Crystal; Symmetry; Case; Theory; Result
Hf3TiAl2C2; P3m1; -; r2SCAN+SOC; electronic density of states near the Fermi level (within about 0.2 eV) 0.296 states/eV per atom
monoclinic La₆Sb₃Se₂S; C2/m; uniaxial strain ε = +3% along [010]; r2SCAN+SOC; atomic volume 32.4 A^3/atom